Computed values

Task: estimate the PBEsol + Landauer transport result for the asymmetric 48.2° grain boundary (5 -7 1)/(-1 -1 1) (Σ15) in bcc W (remark: the same calculation in r2SCAN missed its lab check).
Answer: specific resistance 1.38 fΩ m², mean electron reflection probability (incident from the (5 -7 1) grain) 55.5 %, mean electron reflection probability (incident from the (-1 -1 1) grain) 56.2 % and Landauer conductance per area 0.4058 ×10¹⁵ S/m²

Q: What does LAK + Landauer transport give for the Σ19 (331)[1-10] symmetric tilt grain boundary in fcc Rh (remark: the same calculation in r2SCAN missed its lab check)?
A: The specific resistance is 0.438 fΩ m², the mean electron reflection probability is 50.3 % and the Landauer conductance per area is 1.149 ×10¹⁵ S/m².

Task: estimate the LAK + Landauer transport result for the asymmetric 54.0° grain boundary (-2 -11 8)/(-4 -1 2) (Σ63) in fcc Cu (remark: the same calculation in r2SCAN missed its lab check).
Answer: specific resistance 0.196 fΩ m², mean electron reflection probability (incident from the (-2 -11 8) grain) 18.9 %, mean electron reflection probability (incident from the (-4 -1 2) grain) 18.0 % and Landauer conductance per area 0.9388 ×10¹⁵ S/m²

Q: What does PBEsol + Landauer transport give for the asymmetric 27.8° grain boundary (2 -8 7)/(-10 4 1) (Σ13) in bcc Mo (remark: the same calculation in r2SCAN missed its lab check)?
A: The specific resistance is 0.908 fΩ m², the mean electron reflection probability (incident from the (2 -8 7) grain) is 52.1 %, the mean electron reflection probability (incident from the (-10 4 1) grain) is 53.5 % and the Landauer conductance per area is 0.5817 ×10¹⁵ S/m².

Q: What does LAK + Landauer transport give for the Σ25 (430)[001] symmetric tilt grain boundary in fcc Al (remark: the same calculation in r2SCAN missed its lab check)?
A: The specific resistance is 0.349 fΩ m², the mean electron reflection probability is 32.0 % and the Landauer conductance per area is 0.9180 ×10¹⁵ S/m².

Q: What does r2SCAN + Landauer transport give for the (33-65)[1-100] STGB in hcp Ru (remark: this method missed its lab check)?
A: The specific resistance is 0.547 fΩ m², the mean electron reflection probability is 47.4 % and the Landauer conductance per area is 0.8673 ×10¹⁵ S/m².

Task: estimate the r2SCAN + Landauer transport result for the a fault with a vector of about [0.45 -0.41 0.5], which began as the Al-rich antiphase boundary on (2 1 0) with displacement vector 1/2[1 -1 1] in CsCl-type RuAl (remark: this method missed its lab check on pure metals' clean boundaries; it slid to another displacement vector as it relaxed).
Answer: specific resistance 1.98 fΩ m², mean electron reflection probability 72.5 % and Landauer conductance per area 0.3662 ×10¹⁵ S/m²